orthorhombic ScPtAs (Pnma), ISPIN = 1; DFT (PBE); mass per unit volume 10.05 g/cm³; atomization energy per atom 5.29 eV/atom; density of states at the Fermi energy 0.05 per eV per atom
GdYb4O5 (I4/mmm); r2SCAN meta-GGA; maximum local magnetic moment 6.91 μB; μ_0M 0.00 T; abs((N_↑ − N_↓)/(N_↑ + N_↓)) at E_F 0.0 %; magnetic energy difference ΔE = E_other − E_FM (lowest-energy other order) -20 meV per magnetic atom
Ca2Sn5Ge (P4/mmm); r2SCAN meta-GGA; mass per unit volume 6.07 g/cm³; formation energy with respect to competing phases 103 meV atom⁻¹; atomization energy per atom 3.35 eV/atom; density of states at the Fermi energy 0.24 per eV per atom
Cu3MoO6 (P1); HSE06 hybrid DFT; calculated smallest direct gap 2.79 eV
monoclinic KNiCoF6 (P2/m); r2SCAN+U fit to orders; magnon bandwidth from energy mapping 105 meV; θ_CW (fit to energies of magnetic configurations) -537 K; spin-wave velocity v_sw from exchange constants fitted to different magnetic orders 28.6 km/s; mean-field Néel temperature T_N from energy mapping 512 K
tetragonal silicon (P4_12_12), ISPIN = 1; r2SCAN meta-GGA; elastic shear modulus 57 GPa; Young's modulus of elasticity 142 GPa; vs experiment: Si (Fd-3m): shear modulus = 63.7 GPa (300 K, sqrt(C44(C11-C12)/2) from single-crystal constants); Si (phase not stated): Young's modulus = 164 GPa (polycrystal, indentation modulus, as-grown fluidized-bed granules, nanoindentation)
monoclinic TiCrH4 (C2/m); r2SCAN meta-GGA; maximum local magnetic moment 2.60 μB; μ_0M 0.00 T; abs((N_↑ − N_↓)/(N_↑ + N_↓)) at E_F 0.0 %; magnetic energy difference ΔE = E_other − E_FM (lowest-energy other order) -341.8 meV per magnetic atom
rhombohedral PbCrO3 (R3c); r2SCAN+U+rVV10; net spin moment 0.42 Bohr magnetons per atom
tetragonal Cs4AuSb (I4_1/amd); DFT (PBE); mean atomic volume 60.1 Å³/atom
trigonal La2Os2Be5I (P-3m1); r2SCAN+rVV10; E_f -0.37 eV/atom
monoclinic Ni3O3(OH) (C2/m); r2SCAN+U; E_f -1.05 eV/atom
Re3PS3 (P-1); r2SCAN meta-GGA; mean atomic volume 18.9 Å³/atom